{"formula": "ZnSe", "sg": "P42/mnm", "case": "(110) facet, 12.1 Å film", "xc": "DFT (LDA)", "remark": "doubtful: the cell's symmetry or starting geometry may have kept it from a lower structure", "theoretical VBM–CBM gap [eV]": 0.00, "expt.": "bulk ZnSe (cubic, F-43m): band gap 2.67 eV (300 K)"}